Simulation summary

We ran HSE06 on Li2AgIrF8 in Cmmm and found that its calculated least direct gap is 1.78 eV.

We ran HSE06 on AuRbH2F8 in C2/m and found that its calculated band gap is 4.34 eV.

We ran r2SCAN+U+rVV10 on In2MnBr4 in Fddd and found that its mean electron effective mass is 0.92 m_e.

When ZnAuYCa in P4mm is calculated with r2SCAN, the colour CIELAB (L*) is 75, the colour CIELAB (a*) is 5, the colour CIELAB (b*) is 8 and the colour CIELAB (C*) is 10.

We ran r2SCAN on BeNa2GeCl6 in R3 and found that its r2SCAN gap without the coupling is 4.60 eV.

When Zr2Au6In in C2/m is calculated with r2SCAN, the mean Bader basin volume (Zr) is 13.3 Å³, the mean Bader basin volume (Au) is 21.1 Å³ and the mean Bader basin volume (In) is 16.1 Å³.

We ran r2SCAN shifted to the HSE06 gap on PdSr2TeO6 in C2/m and found that its refractive index at long wavelengths is 2.02, its electronic permittivity is 4.09, its refractive index at 589 nm is 2.08, its birefringence at long wavelengths is 0.163, its birefringence at 589 nm is 0.198 and its Abbe number is 25.

We ran r2SCAN on CoV3N in Cmcm (remark: metallic, and in good metals electrons carry most of the heat) and found that its bulk over shear modulus is 2.15, its longitudinal sound speed is 7.55 km/s, its transverse sound speed is 4.05 km/s, its mean sound speed is 4.52 km/s, its Debye temperature is 604 K and its minimum lattice thermal conductivity is 1.8 W/(m K).

When GaHf2Sb3 in P-4m2 is calculated with r2SCAN (remark: metallic, and in good metals electrons carry most of the heat), the electronic thermal conductivity by Wiedemann Franz at 300 K is 25 W/(m K), the bulk over shear modulus is 1.52, the longitudinal sound speed is 4.37 km/s, the transverse sound speed is 2.59 km/s, the mean sound speed is 2.87 km/s, the Debye temperature is 304 K and the minimum lattice thermal conductivity is 0.67 W/(m K).

When La4CuGa3 in P4/mmm is calculated with r2SCAN, the field gradient Vzz (Cu) is -1.12 ×10²¹ V/m², the field gradient's asymmetry (Cu) is 0.00, the quadrupole coupling size (Cu) is 5.97 MHz and the highest NQR line (Cu) is 2.98 MHz.

When Ni2PdTe2 in C2/c is calculated with r2SCAN, the states at the Fermi level per eV per atom of its element (Ni 3d) is 0.77, the states at the Fermi level per eV per atom of its element (Pd 4d) is 0.40, the states at the Fermi level per eV per atom of its element (Te 5s) is 0.038 and the states at the Fermi level per eV per atom of its element (Te 5p) is 0.47.

We ran r2SCAN+rVV10 on K3As2Te4 in C2/c and found that its mean Bader charge (K) is 0.81 e, its mean Bader charge (As) is 0.01 e and its mean Bader charge (Te) is -0.61 e.